First-principles data

* CaFe2O4-type Gd2BaO4, temperature: 900: self-consistent phonons (a learned potential corrected by r²SCAN, on DFT's structure as the potential relaxed it when warm) static ω_min in the supercell (SCPH, r2SCAN-corrected ML potential, T = 900 K) 37 cm^-1, static frequency of the softest cell-doubling mode at 900 K (SCPH, r2SCAN-corrected potential) 37 cm^-1, static frequency of the lowest Γ-point optical phonon at 900 K from SCPH with an r2SCAN-corrected potential 45 cm^-1, anharmonicity measure σ including zero-point motion at 900 K from SCPH with an r2SCAN-corrected potential 0.37, SCPH atomic volume at 900 K using an r2SCAN-corrected potential 16.63 Å^3/atom, SCPH lattice vibrational free energy at 900 K (r2SCAN-corrected machine-learned force field) -250.8 meV/atom